Simulation summary

Task: estimate the DFT (r2SCAN) result for TiMnRh2 (P4/mmm).
Answer: NN Mn–Rh separation 2.65 angstrom and NN Ti–Rh separation 2.65 angstrom

Q: What does DFT (r2SCAN) give for Pt9Cu3B5 (P-62m)?
A: The NN Pt–B separation is 2.20 angstrom and the NN Pt–Cu separation is 2.54 angstrom.

Task: estimate the r²SCAN+U result for MgMnSiO5 (P-1).
Answer: ratio of bulk to shear moduli (K/G) 1.53, P-wave velocity VP 7.82 km/s, shear wave velocity 4.62 km/s, average sound speed v_avg 5.11 km/s, Debye temperature 710 K and minimum lattice thermal conductivity κ_min 2.1 W m-1 K-1

Q: What does DFT (r2SCAN) give for CaFeZr2N4 (Cmcm)?
A: The Ca-site Vzz is 2.05 ×10²¹ V/m², the Ca quadrupolar asymmetry parameter ηQ is 0.60, the magnitude of the Ca quadrupole coupling constant is 2.02 MHz, the highest-frequency Ca NQR line is 0.417 MHz, the Fe-site Vzz is 4.14 ×10²¹ V/m² and the Fe quadrupolar asymmetry parameter ηQ is 0.68.

Task: estimate the r²SCAN+rVV10 result for TbTe3 (Cmcm) (remark: 4f levels left out).
Answer: calculated Eg 0.00 eV

Task: estimate the hybrid DFT (HSE06) result for ErS2 (P4/nmm) (remark: 4f levels left out).
Answer: calculated Eg 0.00 eV

Q: What does DFT (r2SCAN) give for TiMoZn6 (P4/mmm)?
A: The occupation n_3d per Ti atom is 3.5, the centroid of the occupied Ti 3d PDOS (EF = 0) is -1.26 eV, the occupation n_4d per Mo atom is 6.3, the centroid of the occupied Mo 4d PDOS (EF = 0) is -1.88 eV, the occupation n_3d per Zn atom is 10 and the centroid of the occupied Zn 3d PDOS (EF = 0) is -7.31 eV.

Task: estimate the r²SCAN+U result for K3USi2O8 (P-3m1).
Answer: separation of the two highest valence bands in the VBM spin channel 0.00 eV and absolute energy difference between the majority- and minority-spin VBMs 0.03 eV

Q: What does r²SCAN+rVV10 give for Y4BiS2 (Cmcm)?
A: The enthalpy of formation is -1.66 eV per atom.

Q: What does DFT (r2SCAN) give for NiPdAs (P4/nmm)?
A: The imaginary part of the interband dielectric function at 3 eV is 13 and the imaginary part of the interband dielectric function at 5 eV is 5.7.

Q: What does DFT (r2SCAN) give for Co3Ni2Rh2 (C2/m)?
A: The net spin moment is 1.34 Bohr magnetons per atom.

Task: estimate the DFT (r2SCAN) result for La2ScPd3Ge4 (P-4m2).
Answer: reflectivity at 450 nm 47 %, reflectivity at 550 nm 46 %, reflectivity at 633 nm 48 % and reflectivity at 650 nm 49 %

Task: estimate the DFT (r2SCAN) result for Li8AmO6 (R-3).
Answer: Am-projected spin moment magnitude from a calculation with spin-orbit coupling 4.45 Bohr magnetons and spin contribution to the total magnetic moment with SOC 4.86 μB per formula unit

Task: estimate the DFT (r2SCAN) result for CaAu5Ge2 (Immm).
Answer: Ca 3d PDOS at EF (states/eV/Ca atom) 0.24, Au 5d PDOS at EF (states/eV/Au atom) 0.091, Ge 4s PDOS at EF (states/eV/Ge atom) 0.061 and Ge 4p PDOS at EF (states/eV/Ge atom) 0.43

Task: estimate the DFT (r2SCAN) result for Na2VO2(PO4) (P21/c).
Answer: average electron effective mass 35.00 mₑ

Q: What does DFT (r2SCAN) give for SiO2 (Cm)?
A: The average Bader volume per Si atom is 2.7 Å^3 and the average Bader volume per O atom is 18.3 Å^3.

Q: What does DFT (r2SCAN) give for LuTiSi (P4/nmm)?
A: The logarithmic derivative of the magnetic moment with respect to volume is 0.75 and the K is 101 GPa.

Q: What does DFT (r2SCAN) give for ScZr2NbO (P4/mmm)?
A: The Sc 3d PDOS at EF (states/eV/Sc atom) is 0.37, the Zr 4d PDOS at EF (states/eV/Zr atom) is 0.60, the Nb 4d PDOS at EF (states/eV/Nb atom) is 1.00 and the O 2p PDOS at EF (states/eV/O atom) is 0.016.

Task: estimate the r²SCAN shifted to the HSE06 gap result for La4Zn3O9 (Pnma).
Answer: long-wavelength limit of the optical refractive index n∞ 2.04, high-frequency dielectric constant 4.17, refractive index at a wavelength of 589 nm 2.08, birefringence in the long-wavelength limit 0.065, optical anisotropy Δn (589 nm) 0.069 and Abbe number 36

Q: What does DFT (r2SCAN) give for LaCe2Rh2Pd2Si4 (Immm)?
A: The avg. Bader charge (La) is 1.54 e, the avg. Bader charge (Ce) is 1.59 e, the avg. Bader charge (Rh) is -0.99 e, the avg. Bader charge (Pd) is -1.11 e and the avg. Bader charge (Si) is -0.13 e.

Q: What does DFT (r2SCAN) give for Sr2MgPd4Al3 (P-4m2)?
A: The width of the hyperbolic region is 0.00 eV and the ⟨ε2^inter⟩ (800–2500 nm) is 39.

Task: estimate the r²SCAN+U+rVV10 result for Hg3MoF6 (C2/m).
Answer: local magnetic moment on Mo 0.53 Bohr magnetons

Task: estimate the DFT (r2SCAN) result for ScPd9Ga2 (P4/mmm).
Answer: calculated Eg 0.00 eV

Q: What does DFT (r2SCAN) give for Sc5InAl4 (P4/mmm)?
A: The Sc 3d PDOS at EF (states/eV/Sc atom) is 0.59, the In 5s PDOS at EF (states/eV/In atom) is 0.038, the In 5p PDOS at EF (states/eV/In atom) is 0.11 and the Al 3p PDOS at EF (states/eV/Al atom) is 0.095.